Calculated properties

Formula; Symmetry; Theory; Remark; Ratio of bulk modulus to shear modulus; Longitudinal wave speed cL [km s⁻¹]; Transverse speed of sound [km s⁻¹]; Mean sound speed [km s⁻¹]; Debye temperature θD [K]; κ_min [W/mK]
Sn4O9P2; P2_1/c; r²SCAN; -; 1.08; 3.02; 1.95; 2.14; 251; 0.60
YCu4P3; P4/nmm; r²SCAN; metallic, and in good metals electrons carry most of the heat; 2.59; 5.45; 2.75; 3.09; 376; 1.0
AgCrF6; P-1; r2SCAN+U+rVV10; -; 2.18; 3.78; 2.01; 2.25; 289; 0.81
Ba-Rh-Pt-Ga compound Ba2RhPt3Ga4; P-4m2; r²SCAN; metallic, and in good metals electrons carry most of the heat; 2.85; 3.66; 1.79; 2.01; 218; 0.53
barium magnesium gallium germanide (BaMgGaGe2); I-4m2; r²SCAN; metallic, and in good metals electrons carry most of the heat; 2.09; 3.89; 2.10; 2.34; 242; 0.54
Ba-Pt-Cu-Ga compound BaPtCuGa5; Imm2; r²SCAN; metallic, and in good metals electrons carry most of the heat; 1.81; 3.90; 2.20; 2.45; 272; 0.64
Ba4SrAu4; C2/m; r²SCAN; metallic, and in good metals electrons carry most of the heat; 2.26; 2.37; 1.25; 1.40; 122; 0.23
Ti-Ta-Ru compound TiTa6Ru2; C2/m; r²SCAN; metallic, and in good metals electrons carry most of the heat; 2.46; 4.80; 2.47; 2.76; 321; 0.83
La-Pt-In compound La8PtIn2; C2/m; r²SCAN; metallic, and in good metals electrons carry most of the heat; 2.74; 2.96; 1.47; 1.65; 154; 0.33
Zn3As2O8; C2/c; r²SCAN; -; 1.38; 3.22; 1.95; 2.16; 271; 0.70
BaMnMoO6; P312; r2SCAN+U; -; 2.44; 5.62; 2.89; 3.24; 396; 1.1
Ti-Cu compound Ti2Cu3; I4/mmm; r²SCAN; metallic, and in good metals electrons carry most of the heat; 2.64; 5.64; 2.83; 3.17; 395; 1.1